DFT results

crystal & symmetry & case & functional & remark & result & experiment \\
\hline
half-Heusler SnNiTi & F-43m, #216 & 2.5 GPa & r2SCAN meta-GGA & - & hole effective mass (harmonic mean over directions) 0.854 m0 & - \\
K3RbF4 & Pm-3m, #221 & - & rSCAN & doubtful & hole effective mass (harmonic mean over directions) 2.297 m0 & - \\
Ga3AlP4 & P-43m & - & DFT-LDA & - & hole effective mass (harmonic mean over directions) 0.243 m0 & - \\
Mg2BaSb2 & P-3m1, #164 & - & r2SCAN meta-GGA & - & hole effective mass (harmonic mean over directions) 0.275 m0 & - \\
AlB2N2P & I-4m2, #119 & under uniaxial strain of -1.2% in the [100] direction & r2SCAN meta-GGA & - & hole effective mass (harmonic mean over directions) 0.366 m0 & - \\
zinc-blende CdS & - & (001) biaxial strain, ε = +1.2% & GLLB-SC & - & hole effective mass (harmonic mean over directions) 0.437 m0 & unstrained CdS (phase not stated): hole mass = 0.8 m_e (weighted average) \\
GaIn2P3 & I-4m2, #119 & lattice fixed to that of In2AlP3 & r2SCAN meta-GGA & - & hole effective mass (harmonic mean over directions) 0.187 m0 & - \\
wurtzite CdTe & - & - & DFT-LDA & - & hole effective mass (harmonic mean over directions) 0.157 m0 & CdTe (zincblende, F-43m): hole mass = 0.66 m_e \\
ScBr3 & Pm-3m, #221 & - & r2SCAN meta-GGA & doubtful & hole effective mass (harmonic mean over directions) 1.321 m0 & - \\
zinc-blende BAs & - & +2.4% equibiaxial strain in (111), other strain components zero & DFT (PBE) & - & hole effective mass (harmonic mean over directions) 0.230 m0; elastic strain energy 16.62 meV/atom; half-trace of the in-plane stress tensor (compression negative) 7.491 GPa & - \\
zinc-blende InP & F-43m & at 4 GPa & SCAN & - & hole effective mass (harmonic mean over directions) 0.183 m0 & InP (F-43m) at ambient pressure: hole mass = 0.4 m_e (298 K) \\
LiMgAs & F-43m & at 5 GPa & MS2 & - & hole effective mass (harmonic mean over directions) 0.346 m0 & - \\
zinc-blende BP & F-43m & +2.4% uniaxial strain along [001], other dimensions held & r2SCAN meta-GGA & - & hole effective mass (harmonic mean over directions) 0.263 m0; elastic strain energy 7.351 meV/atom; applied uniaxial stress (σ > 0 for tension) 8.453 GPa & - \\
AgScSe2 & P-3m1, #164 & (0001) biaxial strain, ε = -0.75% & GLLB-SC & - & hole effective mass (harmonic mean over directions) 0.299 m0 & - \\
Ga2BP3 & P3m1 & - & r2SCAN meta-GGA & - & hole effective mass (harmonic mean over directions) 0.243 m0 & - \\
GaAl2P2N & I-4m2 & - & rSCAN & - & hole effective mass (harmonic mean over directions) 0.326 m0 & - \\